Q: What does r²SCAN with HSE06 band edges give for Sr on Ag's site in chalcopyrite AgGaS2 (space group I-42d) (in the growth that favours it most)?
A: The defect formation enthalpy with the Fermi energy at midgap is 1.34 eV.